Calculations on a Sn dopant on an In site (site 1 of 2) in tetragonal YZnIn6 (P4/mmm) (1 in 24) with r2SCAN+SOC yield a DOS within ~0.4 eV of E_F of 0.456 states/eV per atom.

With MS0, we obtain for a two-dimensional crystal of monoclinic RhMnSe4 (P2/m) (2 layers) a DOS within ~0.2 eV of E_F of 0.460 states/eV per atom, a spin polarization ratio near the Fermi energy of 0.07 % and a largest single-site spin moment (m_max) of 3.124 Bohr magnetons.

With HISS, we obtain for a Se dopant on a Te site in tetragonal Co2AuTe4 (I41/amd) (1 in 16) a DOS within ~0.4 eV of E_F of 0.244 states/eV per atom.

With BEEF-vdW, we obtain for Ba4ZrRu3O12 (R-3m) a DOS within ~0.4 eV of E_F of 0.409 states/eV per atom, a spin polarization ratio near the Fermi energy of -33.41 % and a largest single-site spin moment (m_max) of 1.057 Bohr magnetons.